Calculated properties

| Compound | Symmetry | System | Functional | Remark | Result |
|---|---|---|---|---|---|
| ordered Cd₀.₆Hg₀.₄S₀.₈Se₀.₂ | I4̄m2 | (100) face, 4.2 Å film | DFT (LDA) | - | ionization energy 5.68 eV |
| Cu2CoSiO5 | C2/m | Fe substituting for Co, 1 in 4 | r2SCAN+rVV10 | doubtful: it includes the strain energy of another functional's geometry | substitution energy -0.42 eV |